Task: estimate the DFT (r2SCAN) result for Ag6BiF12 (R-3).
Answer: net moment 0.2 μB/atom

Q: What does DFT (r2SCAN) give for Sc3ZrN3 (I-43m)?
A: The net moment is 0.0 μB/atom.